Simulation summary

Q: What does DFT-r2SCAN give for Ta4Sn (space group C2/m)?
A: The volume is 18.7 Å³ per atom.

Task: estimate the DFT-r2SCAN result for HfTaN (space group P-3m1).
Answer: net magnetization 0.00 μB per atom